According to HSE06, an Au dopant on a Si site in alpha-Si₃N₄ (P31c) (on the 6c site with 4 N neighbours at a mean 1.74 Å) has a zero-phonon line for electron capture in charge state -1 of 3.39 eV, a Franck–Condon shift for electron capture at charge -1 of 1.43 eV, an avg. phonon energy (e⁻ capture at q = -1) of 69 meV, a classical CC-diagram barrier to nonradiative electron trapping by a defect of charge -1 of 0.67 eV, a PL peak position for radiative electron capture by the -1 charge state of 1.96 eV and a PL FWHM (300 K, electron capture, initial charge -1) of 0.79 eV.

According to DD-RSH-CAM, a H dopant on a Se site in 2H-WSe₂ (P6₃/mmc) (remark: this method missed its lab check on levels) has a zero-phonon line for hole capture in charge state -1 of 1.03 eV, a Franck–Condon shift for hole capture at charge -1 of 0.09 eV, an average phonon energy ⟨ħω⟩ for hole trapping at a defect of charge -1 of 19 meV, a lower-bound Huang-Rhys factor for capture of a hole by the defect with charge -1 of 4.7, a classical hole capture barrier from the configuration coordinate diagram (initial charge -1) of 2.44 eV and a PL peak position for radiative hole capture by the -1 charge state of 0.94 eV.

According to r2SCAN with HSE06 band edges, a Ta dopant on a C site in 3C-SiC (remark: a charge may not be stable) has a zero-phonon line for electron capture in charge state +2 of 1.31 eV, a Franck–Condon shift for electron capture at charge +2 of 0.45 eV, an avg. phonon energy (e⁻ capture at q = +2) of 52 meV, a lower limit of the Huang-Rhys parameter for electron capture at q = +2 of 8.6, a classical CC-diagram barrier to nonradiative electron trapping by a defect of charge +2 of 0.42 eV and a PL FWHM (300 K, electron capture, initial charge +2) of 0.41 eV.

According to r2SCAN with HSE06 band edges, Zn on Be's site in wurtzite BeO (P63mc) has a zero-phonon line for hole capture in charge state -2 of 8.37 eV, a Franck–Condon shift for hole capture at charge -2 of 1.86 eV, an average phonon energy ⟨ħω⟩ for hole trapping at a defect of charge -2 of 84 meV, a lower-bound Huang-Rhys factor for capture of a hole by the defect with charge -2 of 22.1, a classical hole capture barrier from the configuration coordinate diagram (initial charge -2) of 5.71 eV and a 300 K emission peak width (FWHM) for capture of a VBM hole by the -2 charge state of 0.97 eV.